Calculated properties

CoAl (P213), (001) surface, 4.5 Å film
functional: LDA
work function: 4.30 eV

Ti₄C₂GeSn(11-20) surface (P-6m2), 7.8 Å film
functional: r2SCAN+rVV10
work function: 3.69 eV

ZrPtSi(10-10) surface (P-62m), 15.1 Å film
functional: r2SCAN+D3(BJ)
work function: 4.47 eV

GaAlGe, (110) slab, about 11 Å thick (on the ordered crystal's own axes), with Mg for the outermost Al
functional: WC
work function: 3.49 eV

ZrNi₂Si₂(100) surface (I4/mmm), 5.6 Å film
functional: r2SCAN+rVV10
work function: 4.63 eV

ordered AgBr₀.₅Cl₁.₅ (Pm), atomically thin sheet, 2 layers
functional: v2-sregTM
remark: doubtful
work function: 6.87 eV

Sc₂SbSe(11-20) surface (P-6m2), 3.9 Å film
functional: r2SCAN+SOC
work function: 4.26 eV

AgGa₄Al₃(010) surface (C2/m), 4.3 Å film
functional: PBEsol
work function: 4.44 eV

Zr₃FeN(110) surface (Cmcm), 12.5 Å film
functional: SG4
work function: 2.91 eV

TiSn2 (Fddd), (010) surface, 7.3 Å film
functional: HSE06
work function: 4.12 eV

V5Mo4Rh (P4/mmm), (101) surface, 5.9 Å film
functional: PBEsol
work function: 3.81 eV

half-Heusler HfPtPb (F-43m), (110) surface, 6.8 Å film
functional: PBEsol
work function: 4.47 eV

TaSn3S6Se2 (Pm), sheet, 2 layers
functional: optB86b-vdW
remark: doubtful
work function: 5.51 eV

hcp Co (P63/mmc), (0001) surface, 9.9 Å film
functional: LDA
work function: 5.40 eV
measured: work function 5.2 eV (single crystal, (0001) face, angle-resolved photoemission)

V₄AuAsN₂(11-20) surface (P-6m2), 7.5 Å film
functional: HSE06
work function: 4.39 eV

RhZn (Pm-3m), (110) surface, 10.5 Å film
functional: HSE06
work function: 4.85 eV